LDA run on Si-doped wurtzite Al0.75Sc0.25N with Si on 6.25% of cation sites and charge-compensating vacancies on 2.08% of cation sites, biaxially strained (-3%) (0001) film, single Al32Sc12Si3N48 SQS, coherent polarization reversal through the layered hexagonal phase (remark: not checked against measurements) finished: ferroelectric switching barrier = 458.9 meV per formula unit, ΔE(reversed − initial), same dopant site occupancy = -3.3 meV per formula unit, switched charge density along c divided by two (Ps) = 133.9 μC cm⁻²
r²SCAN+rVV10 run on wurtzite AlN co-doped with Ca (16.7% of cation sites) and Hf (16.7% of cation sites), film orientation (0001), 0% biaxial strain, single quasi-random Al32Ca8Hf8N48 supercell, lowest unconstrained path located for switching 48 formula units (remark: not checked against measurements) finished: ferroelectric switching barrier = 39.5 meV per formula unit
r2SCAN run on wurtzite AlN co-doped with Zn (8.33% of cation sites) and Ti (8.33% of cation sites), film orientation (0001), +1% biaxial strain, single quasi-random Al40Zn4Ti4N48 supercell, lowest unconstrained path located for switching 48 formula units (remark: not checked against measurements) finished: ferroelectric switching barrier = 74.3 meV per formula unit
r2SCAN run on Al,Cl-codoped polar orthorhombic ZrO2 (Pca2₁) with Al on 6.25% of cation sites and Cl on 3.12% of anion sites, fully relaxed, one Zr30Al2O62Cl2 SQS, lowest unconstrained polarization switching pathway found for 32 f.u. (remark: not checked against measurements) finished: ferroelectric switching barrier = 61.5 meV per formula unit
LDA run on wurtzite AlN with Mg on 8.33% of the cation sites and Ti on 8.33% of the cation sites, (0001) film at -1% biaxial strain, one quasi-random Al40Mg4Ti4N48 cell, uniform polarization reversal through the layered hexagonal structure (remark: not checked against measurements) finished: ferroelectric switching barrier = 361.5 meV per formula unit, ΔE(reversed − initial), same dopant site occupancy = 5.6 meV per formula unit, switched charge density along c divided by two (Ps) = 135.2 μC cm⁻²
HSE06 on r²SCAN+rVV10 geometries run on Y/W co-substituted Pca2₁ ZrO2 (Y on 6.25% of cation sites, W on 3.12% of cation sites), σ = 0, Zr29Y2WO64 SQS (one configuration), homogeneous P reversal through P4_2/nmc (remark: not checked against measurements) finished: ferroelectric switching barrier = 27.9 meV per formula unit
HSE06 on r²SCAN+rVV10 geometries run on wurtzite Al0.75Sc0.25N co-doped with Ca (4.17% of cation sites) and Si (4.17% of cation sites), fully relaxed, one Al32Sc12Si2Ca2N48 SQS, lowest unconstrained polarization switching pathway found for 48 f.u. (remark: not checked against measurements) finished: ferroelectric switching barrier = 72.9 meV per formula unit
LDA run on polar orthorhombic (Pca21) Hf0.5Zr0.5O2 with Sr on 3.12% of the cation sites and compensating vacancies on 1.56% of the O sites, (111) film at +2% biaxial strain, one quasi-random Zr16Hf15SrO63 cell, uniform polarization reversal with oxygen crossing the cation planes, through Pbcm (remark: not checked against measurements) finished: ferroelectric switching barrier = 155.4 meV per formula unit, ΔE(reversed − initial), same dopant site occupancy = 0.1 meV per formula unit, switched charge density along c divided by two (Ps) = 68.1 μC cm⁻²